DFT results

| Compound | Case | Method | Remark | Result |
|---|---|---|---|---|
| the reaction CH2CH(O)CHCH* → CH2CH(O)CHC* + H* on Ir(111) | - | rev-vdW-DF2 | - | breaking C-H bond distance at the TS 1.43 Å; magnitude of the TS imaginary frequency with the slab atoms held fixed 684 cm⁻¹; q_ads(TS), net Bader charge -0.75 e; ΔE_ZPE‡ for the forward reaction -0.11 eV |
| surface reaction CH2CH2CHC_ads → CHCH2CHC_ads + H_ads on single-crystal Ru(0001) | - | rev-vdW-DF2 | - | breaking C-H bond distance at the TS 1.56 Å; magnitude of the TS imaginary frequency with the slab atoms held fixed 818 cm⁻¹; q_ads(TS), net Bader charge -0.77 e; ΔE_ZPE‡ for the forward reaction -0.12 eV |
| surface reaction CH2NC_ads → CHNC_ads + H_ads on single-crystal Ni(111) | - | rev-vdW-DF2 | - | breaking C-H bond distance at the TS 1.67 Å; magnitude of the TS imaginary frequency with the slab atoms held fixed 836 cm⁻¹; q_ads(TS), net Bader charge -0.73 e; ΔE_ZPE‡ for the forward reaction -0.16 eV |
| CH2C* → CHC* + H* on N/Ti-terminated TiN(100) | - | rev-vdW-DF2 | - | breaking C-H bond distance at the TS 2.53 Å; magnitude of the TS imaginary frequency with the slab atoms held fixed 66 cm⁻¹; q_ads(TS), net Bader charge -1.07 e; ΔE_ZPE‡ for the forward reaction -0.19 eV |
| surface reaction CHCHCHCHCH_ads → CHCHCCHCH_ads + H_ads on single-crystal Mo(110) | - | rev-vdW-DF2 | - | breaking C-H bond distance at the TS 1.54 Å; magnitude of the TS imaginary frequency with the slab atoms held fixed 970 cm⁻¹; q_ads(TS), net Bader charge -1.97 e; ΔE_ZPE‡ for the forward reaction -0.19 eV |
| H loss from hfac* to give CF3C(O)CC(CF3)O* and H* on the (111) surface of rhodium | hfac: hexafluoroacetylacetonate | rev-vdW-DF2 | - | breaking C-H bond distance at the TS 1.66 Å; magnitude of the TS imaginary frequency with the slab atoms held fixed 810 cm⁻¹; q_ads(TS), net Bader charge -1.05 e; ΔE_ZPE‡ for the forward reaction -0.17 eV |
| reaction Ni(Cp)* → Ni(cyclo[CCHCHCHCH])* + H* on Al/Ni-terminated NiAl(110) precovered with 3.2 I per nm² | 0.94 nm² cell | rev-vdW-DF2 | the barrier may be too high, as the path starts above the reactants' lowest state | breaking C-H bond distance at the TS 1.65 Å; magnitude of the TS imaginary frequency with the slab atoms held fixed 813 cm⁻¹; q_ads(TS), net Bader charge -1.00 e; ΔE_ZPE‡ for the forward reaction -0.19 eV |
| reaction Co(Me-amd)2* + O* → Co(CH3NC(CH3)NCH2)(Me-amd)* + OH* on Co(0001) | Me-amd: N,N'-dimethylacetamidinate | rev-vdW-DF2 | - | breaking C-H bond distance at the TS 1.47 Å; length of the forming H-O bond in the transition state 1.14 Å; magnitude of the TS imaginary frequency with the slab atoms held fixed 1083 cm⁻¹; q_ads(TS), net Bader charge -1.23 e; ΔE_ZPE‡ for the forward reaction -0.15 eV |
| CH3CH2CHC* → CH3CHCHC* + H* on Al/Ir-terminated IrAl(110) | - | rev-vdW-DF2 | - | breaking C-H bond distance at the TS 1.58 Å; magnitude of the TS imaginary frequency with the slab atoms held fixed 712 cm⁻¹; q_ads(TS), net Bader charge -0.69 e; ΔE_ZPE‡ for the forward reaction -0.18 eV |
| surface reaction CH* → C* + H* over the Si-terminated (111) plane of NiSi2 | - | rev-vdW-DF2 | - | breaking C-H bond distance at the TS 1.95 Å; magnitude of the TS imaginary frequency with the slab atoms held fixed 727 cm⁻¹; q_ads(TS), net Bader charge -1.98 e; ΔE_ZPE‡ for the forward reaction -0.15 eV |
| reaction Me-amd* → CH3NC(CH3)NCH2* + H* on Al/Co-terminated CoAl(110) | Me-amd: N,N'-dimethylacetamidinate | rev-vdW-DF2 | the program warned about an electronic state | breaking C-H bond distance at the TS 1.47 Å; magnitude of the TS imaginary frequency with the slab atoms held fixed 743 cm⁻¹; q_ads(TS), net Bader charge -1.40 e; ΔE_ZPE‡ for the forward reaction -0.15 eV |
| the reaction CH3CHCH2* → CH2CHCH2* + H* on Co/Si-terminated CoSi2(110) | - | rev-vdW-DF2 | - | breaking C-H bond distance at the TS 1.52 Å; magnitude of the TS imaginary frequency with the slab atoms held fixed 790 cm⁻¹; q_ads(TS), net Bader charge -0.71 e; ΔE_ZPE‡ for the forward reaction -0.13 eV |
| dissociation of adsorbed CH3N into CH2N* and H* on Al-terminated Al3Ti(110) | - | rev-vdW-DF2 | - | breaking C-H bond distance at the TS 1.67 Å; magnitude of the TS imaginary frequency with the slab atoms held fixed 863 cm⁻¹; q_ads(TS), net Bader charge -2.03 e; ΔE_ZPE‡ for the forward reaction -0.15 eV |
| dissociation of adsorbed CH3CH into CH3C* and H* on Si-terminated NbSi2(10-12) | - | rev-vdW-DF2 | - | breaking C-H bond distance at the TS 1.61 Å; magnitude of the TS imaginary frequency with the slab atoms held fixed 1011 cm⁻¹; q_ads(TS), net Bader charge -1.62 e; ΔE_ZPE‡ for the forward reaction -0.14 eV |
| the reaction CCCHCHCHCHCHO* → CCCHCHCHCHCO* + H* on Cu(111) | - | rev-vdW-DF2 | - | breaking C-H bond distance at the TS 1.80 Å; magnitude of the TS imaginary frequency with the slab atoms held fixed 540 cm⁻¹; q_ads(TS), net Bader charge -0.99 e; ΔE_ZPE‡ for the forward reaction -0.21 eV |
| dissociation of adsorbed CH3CH2CH3 into CH3CH2CH2* and H* on Si-terminated Mo3Si(110) | - | rev-vdW-DF2 | the barrier may be too low, as DFT didn't follow the whole path | breaking C-H bond distance at the TS 1.76 Å; magnitude of the TS imaginary frequency with the slab atoms held fixed 218 cm⁻¹; q_ads(TS), net Bader charge -0.63 e; ΔE_ZPE‡ for the forward reaction -0.11 eV |